Simulation summary

Calculations on Ca3CoRhO6 (R-3c) with r²SCAN yield a volume of 11.8 Å³/atom.

With r²SCAN, we obtain for TiVIr2 (#63) a formation energy of -0.80 eV/atom.

With r²SCAN, we obtain for ZnTiN2 (#33) a formation energy of -1.07 eV/atom.

Calculations on rock-salt SnAs (#225) with r2SCAN+rVV10 yield a net magnetic moment of 0.00 μB/atom.

Calculations on a neutral Al vacancy in GaAlAsP (#160) with r²SCAN yield a change of the net moment by a vacancy of 2.81 μB.

Calculations on TbIrPb (P-62m) with r²SCAN yield a formation energy of -0.69 eV/atom.

Calculations on BiSb3Se6 (#160) with r²SCAN yield a net magnetic moment of 0.00 μB/atom.

With HSE06, we obtain for Na8Tl7Ni8GeF48 (#5) (remark: the magnetic order is undecided) a largest atomic moment of 1.76 μB, a magnetisation of 0.06 T and a lead of parallel spins over the best other order of 0.0 meV per magnetic atom.

Calculations on the (210) face of Nb3C (#59) with r²SCAN yield a surface energy of 2.69 J/m2.

With HSE06, we obtain for AgB3O5 (#33) a theoretical band gap of 4.01 eV.

With r²SCAN, we obtain for LuBi3O6 (#206) a volume of 16.2 Å³/atom.

With r²SCAN, we obtain for the (111) surface of U2Ge3Si3 (Pmmm) a surface energy of 1.19 J/m2.